SCAN+rVV10 predicts that ScBi3Ru2O9 (C2/m) has a DOS near EF (about ±0.4 eV) of 0.269 states/eV per atom, a spin polarization around the Fermi energy of -70.01 % and a maximum spin magnetic moment on a single atom of 0.881 Bohr magnetons.
HSE06 gives orthorhombic MnFe8Pd3 (Pmmm) a DOS near EF (about ±0.4 eV) of 0.352 states/eV per atom, a spin polarization around the Fermi energy of -31.52 % and a maximum spin magnetic moment on a single atom of 4.212 Bohr magnetons.
HISS gives tetragonal CsTlTcFCl5 (P4_2mc) (remark: doubtful: the cells may be in different spin or electronic states, so their differences needn't come from the stated change) a DOS near EF (about ±0.4 eV) of 0.305 states/eV per atom.
r²SCAN gives rhombohedral Co2Pt5Ni3Si5 (R3m) a DOS near EF (about ±0.4 eV) of 0.773 states/eV per atom.
r²SCAN gives tetragonal Sr4Sc2C (I4_1/amd) (at 3 GPa) a DOS near EF (about ±0.4 eV) of 1.752 states/eV per atom.
r²SCAN gives PtBiS (P213) a DOS near EF (about ±0.4 eV) of 0.421 states/eV per atom.
TM predicts that Ru12Al2Ga (I4/m) has a DOS near EF (about ±0.4 eV) of 1.176 states/eV per atom.
PBEsol gives orthorhombic ZnTi2O4 (Cmcm) (remark: doubtful: the average over energy may be far from the value at the Fermi level itself, and can even change the other way) a DOS near EF (about ±0.4 eV) of 0.383 states/eV per atom.
PBEsol gives orthorhombic Ru3Pd3Al5In (Cmm2) a DOS near EF (about ±0.4 eV) of 0.258 states/eV per atom.
AM05 predicts that monoclinic LaY5Sb6 (C2/m) (+3% shear deformation between [100] and [010]) has a DOS near EF (about ±0.4 eV) of 0.174 states/eV per atom.
r²SCAN predicts that orthorhombic Zr3Ni4Si3Ge (Imm2) has a DOS near EF (about ±0.4 eV) of 0.376 states/eV per atom.
r²SCAN gives monoclinic CrTa4ZrB6 (P2/m) a DOS near EF (about ±0.4 eV) of 0.265 states/eV per atom, an isotropic shear modulus μ (Hill approximation) of 148.9 GPa, a VRH-averaged elastic modulus E of 369.5 GPa, an isotropic Poisson ratio (VRH) of 0.241, a longitudinal acoustic velocity (polycrystalline average) of 6.346 km/s and a polycrystalline transverse sound velocity of 3.707 km/s.
BEEF-vdW predicts that orthorhombic TiWRu3Co2Ni (I2_12_12_1) (at 8 GPa) has a DOS near EF (about ±0.4 eV) of 1.016 states/eV per atom.
PBEsol gives orthorhombic V4CdO10 (Amm2) (uniaxial strain ∥ [001]: +1.5%) a DOS near EF (about ±0.4 eV) of 0.243 states/eV per atom, a spin polarization around the Fermi energy of 83.33 %, a maximum spin magnetic moment on a single atom of 0.546 Bohr magnetons, a strain energy of 0.487 meV/atom and a uniaxial tensile stress (negative in compression) of 0.747 GPa.
SCAN+rVV10 predicts that trigonal Ba5V5O14 (P-3m1) has a DOS near EF (about ±0.4 eV) of 0.259 states/eV per atom, a spin polarization around the Fermi energy of 95.78 % and a maximum spin magnetic moment on a single atom of 2.036 Bohr magnetons.
HSE06 predicts that tetragonal RuMn (P4/mmm) (remark: doubtful: it relaxed to a cell whose proportions differ from the given one's by over 8%) has a DOS near EF (about ±0.4 eV) of 0.505 states/eV per atom, a spin polarization around the Fermi energy of -16.28 %, an isotropic shear modulus μ (Hill approximation) of 43.27 GPa, a VRH-averaged elastic modulus E of 117.8 GPa, a maximum spin magnetic moment on a single atom of 4.364 Bohr magnetons and an isotropic Poisson ratio (VRH) of 0.361.